First-principles data

Q: What does HISS give for interstitial H in amorphous In-Ga-O with an In/Ga atomic ratio of 1/5 (32 electron-trapping sites sampled, Fermi level at the CBM) (remark: a learned potential made the glass)?
A: The percentage of sites with q = +1 as the lowest-energy charge state is 56 % and the percentage of sites with q = -1 as the lowest-energy charge state is 44 %.

Q: What does HISS give for the Sn_{Si}-V_{Si} complex in diamond cubic silicon (Fd-3m) (net magnetization 2 μB (q = 0), 1 μB (q = -1)) (remark: it has rearranged away from the named sites; the spin is unsure; such values missed their lab check)?
A: The emission linewidth at 0 K for electron capture by the 0 charge state is 0.08 eV and the PL FWHM (0 K, hole capture, initial charge -1) is 0.04 eV.

Q: What does PBE0-D3(BJ)//ωB97X-D3(BJ) give for the gas-phase dissociative ionization e⁻ + GeMe2(OMe)2 → GeMe(OMe)2 + CH3⁺ + 2 e⁻ (remark: not checked against measurements)?
A: The thermochemical threshold at 0 K is 13.33 eV.

Task: estimate the ωB97M-V/SMD//B3LYP-D4 result for aqueous-phase rupture of the Si–O linkage in Si(OH)F2-OSiH3, a cluster mimicking SiO2, by a pair of HF molecules (3 more waters included explicitly, 1 mol dm⁻³ etchant with its components already associated, proceeds associatively) (remark: this method missed its lab check).
Answer: gas-phase electronic contribution to ΔG‡ at 25 °C 11.5 kJ mol⁻¹, continuum solvation contribution to the Gibbs energy of activation at 25 °C -38.4 kJ mol⁻¹, ΔZPVE term in ΔG‡ (25 °C) 8.8 kJ mol⁻¹, ΔH‡_thermal (25 °C, excl. ZPE) -1.2 kJ mol⁻¹ and entropic component of the activation free energy (−TΔS, 25 °C) 55.6 kJ mol⁻¹

Task: estimate the DD-r²SCAN result for the H_{i}-H_{i} complex in α-aluminum oxide (global-minimum configuration found for each charge state) (remark: not checked against measurements).
Answer: ΔV_rel (q = +2, EF = EV) 7.8 Å³, relaxation volume for q = +2, EF at the CBM 23.9 Å³, dΔE_f/dε for (001) in-plane biaxial strain (positive in tension), q = +2, εF = 0 at the VBM 36 meV/%, dE_f/dε for uniaxial stress ∥ [100] (ε > 0 in tension, q = +2, EF = E_VBM, min. over orientations) -6 meV/% and max ∂E_form/∂ε for [100] uniaxial stress, tension positive, maximum taken over orientations, charge state q = +2, εF = VBM 22 meV/%

Q: What does RPBE-D3//r²SCAN+rVV10 give for SiH(NMe2)3 adsorbed on fluorinated monoclinic HfO2(-111), with 18.3 F per nm² (adsorbed without dissociation, 0.76/nm²) (remark: not checked against measurements; the surface is metastable, as it has a lower form; a bond of the surface opens)?
A: The E_ads (negative for stable adsorption) is -2.09 eV.

Task: estimate the GGA-PBEsol result for randomly placed Ni vacancies in NiSi2 (Fm-3m) (2.9 per 100 lattice sites, or 9% of the Ni sites).
Answer: typical Ni–Ni NN distance 3.76 Å, typical distance d(Ni–Si) to the closest Si atom 2.32 Å and typical Si–Si NN distance 2.66 Å

Q: What does r²SCAN + T-matrix and Boltzmann transport give for the point defect Cl_{N} in 2H-aluminum nitride (direction-averaged, defect charge +2, carrier-phonon scattering not included) (remark: this method missed its lab check on dopants that give free carriers; the defect's scattering is probably a little low)?
A: The threshold defect concentration (10% decrease in lattice thermal conductivity κ_lat, 300 K) is 5.7e+18 per cm³ and the threshold defect concentration (50% decrease in lattice thermal conductivity κ_lat, 300 K) is 9.7e+19 per cm³.

Task: estimate the GGA-PBEsol result for Ni on Cu's site in theta-CuAl2 (I4/mcm) (remark: not checked against measurements).
Answer: lowest eigenvalue of the elastic dipole tensor (positive for lattice expansion) -2.2 eV, median of the three elastic dipole tensor eigenvalues (positive when the crystal tends to expand) -1.8 eV and P1 (elastic dipole principal values ordered P1 ≥ P2 ≥ P3, positive for dilatation of the crystal) -1.8 eV

Q: What does PBE0-D3(BJ) give for the gas-phase reaction ZnMe(iBu) → ZnMe + iBu (remark: the same calculation in ωB97M-V missed its lab check)?
A: The bond dissociation enthalpy (BDE) at 298 K is 277.2 kJ mol⁻¹ and the reaction entropy at 298 K and 1 bar is 167 J/(mol K).

Q: What does HSE06 on r²SCAN geometries give for an O atom (bonded to 1 Ga and 2 Zn; 2.83 Å from the defect) at an O vacancy holding one H (charge +1; as H on metal; the missing O was bonded to 2 In and 1 Ga; nearest metals Ga at 2.0 Å, In at 2.1 Å, In at 2.7 Å, Ga at 3.0 Å and Zn at 3.3 Å) in amorphous InGaZnO4 of low density (5.53 g/cm³) (remark: such values missed their lab check; a learned potential made the glass)?
A: The ¹⁷O quadrupolar coupling constant C_Q is 5.28 MHz.

Q: What does binary-encounter-Bethe (BEB) theory on Hartree-Fock orbitals with an ωB97M-V threshold give for gaseous GeH2 (name: germylene) (remark: not checked against measurements)?
A: The total EI cross section (10 eV) is 0.135 Å², the total EI cross section (12 eV) is 0.655 Å², the total EI cross section (15 eV) is 1.68 Å², the total EI cross section (20 eV) is 2.93 Å², the total EI cross section (30 eV) is 4.39 Å² and the total EI cross section (50 eV) is 5.03 Å².

Task: estimate the DD-RSH-CAM result for the point defect H_{S} in hexagonal cadmium sulphide (remark: this method missed its lab check).
Answer: (−/+) transition level above the valence band 2.65 eV and (−/+) transition level below the conduction band 0.16 eV

Task: estimate the r²SCAN+rVV10 result for a W atom (bonded to O and 4 F) of gaseous tetrafluorooxotungsten (WOF4) (molecule in isolation).
Answer: d(W–O) 1.68 Å and d(W–F) 1.85 Å

Task: estimate the r²SCAN+rVV10 result for one Ar atom in amorphous Si3N4 (at one cell's bottleneck, centred 1.92 Å from the nearest atom of the undisturbed glass, closest contact Ar to N 2.36 Å, at the transition state) (remark: a learned potential made the glass; bonds of the glass change; the gas only turns or shifts at the saddle; counted from a lower form of the glass; a lower path may be missing).
Answer: ω_harm of the guest (highest mode, fixed host) 410 cm-1 and 2nd highest harmonic vibrational wavenumber of the guest in the rigid glass 300 cm-1

Task: estimate the r²SCAN on r²SCAN+rVV10 geometries result for an O atom (bonded to C) of gaseous acetaldehyde (MeCHO) (molecule in isolation).
Answer: Bader charge on O in the ground state -1.14 e and net Bader charge of the core-ionized oxygen atom, core-hole charge included -0.62 e